DFT results

Crystal & Case & Functional & Remark & Shortest In–O bond length [angstrom] & Distance from In to its farthest bonded O neighbor [angstrom] \\
\hline
hydroxylated bixbyite In2O3(111) surface with 3.4 bridging OH groups per nm² & surface In atom (bonded to 5 O; 1.4 Å below the adsorbate-free surface's top heavy atom) beside reacted HCl (split into Cl (on In) and H (on O)), surface concentration Γ = 0.56 nm⁻² & r²SCAN+rVV10 & other products may be lower & 2.13 & 2.25 \\